Computed values

Au₃Ag₄In₅ in Cm, No. 8 by DFT (r2SCAN) -> mean nearest-neighbour (NN) distance of gold for a coordination number of 9 2.908 Å